Calculated properties

| formula | case | functional | ²⁷Al quadrupolar coupling constant [MHz] | integrated spin magnetization in the atom's Voronoi volume [electrons] |
|---|---|---|---|---|
| aluminum nitride | complex of a native N interstitial and a native N interstitial (N_i–N_i), charge -1, spin 1/2, about C1 symmetry, nucleus: Al with 4 N at 1.80 to 1.86 Å, 2.58 Å from the atom with the most spin | r²SCAN on HSE06 geometries | 5.45 | 0.013 |